Simulation summary

* AlPSe3S (space group P1): r2SCAN+rVV10 and r2SCAN (remark: signs depend on the cell's orientation) d11 coefficient 2.0 pC/N, d12 coefficient 2.1 pC/N, d13 coefficient -2.1 pC/N, d14 coefficient -0.8 pC/N, d15 coefficient 1.4 pC/N, d16 coefficient 1.0 pC/N
* KNiP3O9 (space group R3): r2SCAN+U and HSE06 (remark: signs depend on the cell's orientation) d11 coefficient 0.9 pC/N, d14 coefficient 0.0 pC/N, d15 coefficient -1.3 pC/N, d22 coefficient -1.2 pC/N, d31 coefficient -0.4 pC/N, d33 coefficient -0.7 pC/N
* LaMgCuP2 (space group P3m1): r2SCAN (remark: signs depend on the cell's orientation) d15 coefficient -12.6 pC/N, d22 coefficient 3.9 pC/N, d31 coefficient -4.1 pC/N, d33 coefficient 11.1 pC/N
* PtGeSe (space group Pca2_1): r2SCAN (remark: signs depend on the cell's orientation) d15 coefficient -3.4 pC/N, d24 coefficient 0.1 pC/N, d31 coefficient -1.4 pC/N, d32 coefficient 1.6 pC/N, d33 coefficient 0.1 pC/N
* Ca2W3O8 (space group Cm): r2SCAN+U (remark: signs depend on the cell's orientation) d11 coefficient -2.4 pC/N, d12 coefficient 0.0 pC/N, d13 coefficient 2.7 pC/N, d15 coefficient 5.3 pC/N, d24 coefficient -0.4 pC/N, d26 coefficient -3.0 pC/N
* NiFeGaO4 (space group P4122): r2SCAN+U and HSE06 (remark: signs depend on the cell's orientation) d14 coefficient 0.0 pC/N
* Na2ThF6 (space group P321): r2SCAN (remark: signs depend on the cell's orientation) d11 coefficient 5.0 pC/N, d14 coefficient 4.7 pC/N
* MgZn2Te3 (space group Cc): r2SCAN+rVV10 and r2SCAN (remark: signs depend on the cell's orientation) d31 coefficient 0.2 pC/N, d32 coefficient 0.3 pC/N, d33 coefficient -0.6 pC/N, d35 coefficient -0.1 pC/N
* Lu11Y5O24 (space group C2): r2SCAN (remark: signs depend on the cell's orientation) d14 coefficient 0.0 pC/N, d16 coefficient -0.3 pC/N, d21 coefficient -0.1 pC/N, d22 coefficient 0.0 pC/N, d23 coefficient 0.0 pC/N, d25 coefficient 0.0 pC/N
* NaSrAs (space group P-62m): r2SCAN+rVV10 and r2SCAN (remark: signs depend on the cell's orientation) d11 coefficient -1.8 pC/N
* wurtzite-derived beryllium silicon nitride: r2SCAN (remark: signs depend on the cell's orientation) d15 coefficient 0.0 pC/N, d24 coefficient 0.0 pC/N, d31 coefficient -0.3 pC/N, d32 coefficient -0.4 pC/N, d33 coefficient 0.8 pC/N
* GaAlO3 (space group R32): r2SCAN (remark: signs depend on the cell's orientation) d11 coefficient -1.0 pC/N, d14 coefficient 0.4 pC/N
* Co3MnSe4 (space group P-43m): r2SCAN+U and PBEsol+U (remark: signs depend on the cell's orientation) d14 coefficient -10.5 pC/N
* Hf3SiO8 (space group P-43m): r2SCAN (remark: signs depend on the cell's orientation) d14 coefficient -17.9 pC/N
* CuCo4GaS8 (space group F-43m): r2SCAN (remark: signs depend on the cell's orientation) d14 coefficient 1.1 pC/N
* Au2SeS (space group Cm): r2SCAN+rVV10 and r2SCAN (remark: signs depend on the cell's orientation) d11 coefficient -6.9 pC/N, d12 coefficient 1.0 pC/N, d13 coefficient -0.4 pC/N, d15 coefficient -7.3 pC/N, d24 coefficient -0.9 pC/N, d26 coefficient -27.4 pC/N